DFT results

With DFT-r2SCAN, we obtain for antiperovskite Ni3PdN a net magnetic moment μ of 0.4 μB/atom. With DFT-HSE06, we obtain for NaAuSb2I8 in C2/m a calculated Eg^dir of 2.05 eV. Calculations on BaNb2Te4 in Pmm2 with r2SCAN+rVV10 with independent particles and G0W0's gap yield a high-frequency dielectric constant ε∞ in the independent-particle approximation of 14.44 and a polarization-dependent absorption edge shift of 0.17 eV. With PBEsol with the coupling to phonons, we obtain for Li2PtGa in F-43m a γ of 4.56 mJ/(mol K²). Calculations on Hg3Ge3Si5O17 in P1 with DFT-r2SCAN yield a net magnetic moment μ of 0.0 μB/atom. Calculations on CsAlTe2 in C2/c with r2SCAN+rVV10 yield a dn_avg/dP of 83.52 10⁻³ per GPa, a max. AOFM for longitudinal acoustic waves of 242.42 10⁻¹⁵ s³/kg and a Brillouin figure (n⁷p²/ρv)_max of 1523.7 10⁻⁹ m² s/kg. Calculations on Cs2LiYBr6 in Fm-3m with DFT-HSE06 yield a calculated Eg^dir of 5.28 eV. As measured, it has a band gap of 5.7 eV. With DD-r2SCANH with spin-orbit coupling, we obtain for La3ONS2 in C2/m a DD-r²SCANH direct–fundamental gap difference Eg,dir − Eg of 0.00 eV. With DFT-r2SCAN, we obtain for RbSbBrF3 in P-1 a formation energy from the elements of -2.4 eV/atom. With r2SCAN+rVV10, from the Fermi surface, we obtain for In10Pb3Te3 in I4/mmm a mean plasma energy ħω_p of 4.97 eV. Calculations on BaBrO2(ClO2) in Cm (no spin) with DFT-r2SCAN yield a D_calc of 4.20 g cm⁻³ and a cohesive energy of the solid of 3.16 eV/atom. Calculations on Li2PdC3 in P-3m1 with DFT-r2SCAN yield an average volume per atom of 13 Å³ per atom. With DFT-HSE06, we obtain for huntite-type SmAl3(BO3)4 (remark: 4f levels left out) a calculated Eg of 7.2 eV. With r2SCAN+D3, averaged at 300 K, we obtain for SbBr3 in P6_3 an avg. mh* of 3.676 m_e. Calculations on KWSbO6 in Imma with an independent-particle absorption spectrum (r2SCAN, shifted to HSE06's gap) yield a birefringence at a wavelength of 589 nm of 0.077, an index of refraction n for 589 nm light of 2.04 and a calculated absorption onset relative to the band gap of 0.11 eV. With HSE06+D3, we obtain for RbNaTe in P4/nmm a net magnetic moment μ of 0.0 μB/atom.